Lu2TiO5 in Pnma
functional: r2SCAN
E_above_hull: 15 meV/atom
crystal binding energy relative to isolated atoms: 7.13 eV per atom
volumetric mass density: 8.08 g/cm^3